Computed values

formula  space group  theory  Fermi-level DOS including spin-orbit effects [per eV per atom]
Pd2PtSn4  C2/m  r2SCAN  0.37